DFT results

partially F-terminated AlN(0001) (three F to every four top Al atoms), surface Al atom (bonded to 3 N, and to F of the adsorbate; 1.8 Å below the adsorbate-free surface's top heavy atom) beside intact adsorbed HF, coverage 1.00 per nm²
functional: PBEsol ΔSCF on r²SCAN+rVV10 geometries
remark: its lab check passed, but had no case like this; the slab has an unscreened polarization field; partly dissociated, with a bond stretched by over 18%; the slab's own field lowers the top's lines by roughly 0.55 eV against the substrate's; a bond of the surface opens
core-level Al 2p3/2 binding-energy shift (relative to the substrate's own line): 0.39 eV

non-crystalline Al2O3 carrying 7.2 fluorine atoms per nm² of surface, surface Al atom (bonded to 4 O and F; 6.3 Å below the adsorbate-free surface's top heavy atom) beside intact adsorbed MgCp2, coverage 0.90 per nm²
functional: PBEsol ΔSCF on r²SCAN+rVV10 geometries
remark: its lab check passed, but had no case like this; one small patch, and a learned potential made the glass; the surface is metastable, as it has a lower form; partly dissociated, with a bond stretched by over 18%; a bond of the surface opens
core-level Al 2p3/2 binding-energy shift (relative to the substrate's own line): -0.46 eV